First-principles data

We ran r²SCAN+rVV10 on a T-phase (P42/nmc) Hf0.5Zr0.5O2 (001) film with 4 layers of metal ions and vacuum on both sides (Miller indices referred to a 3.6 × 3.6 × 5.2 Å cell, alternating Hf and Zr planes, 2 O each replaced by 2 F per surface per 26 Å² cell) (remark: not checked against measurements; the film left that phase as it relaxed, and what it became depends on the search) and found that its change from the bulk in the spacing between cation layers 1 and 2 (counted from the surface, mean of both faces) is 4.9 % and its change from the bulk in the spacing between cation layers 2 and 3 (counted from the surface, mean of both faces) is -6.8 %.

When c-CeO2(111) (fluorite, Fm-3m, free-standing slab, 5 cation layers) (51 Å² surface cell, each side modified by 1 × (−3 O, +2 N)) is calculated with r²SCAN+rVV10 (remark: not checked against measurements), the change from the bulk in the spacing between cation layers 1 and 2 (counted from the surface, mean of both faces) is -2.2 % and the change from the bulk in the spacing between cation layers 2 and 3 (counted from the surface, mean of both faces) is 0.0 %.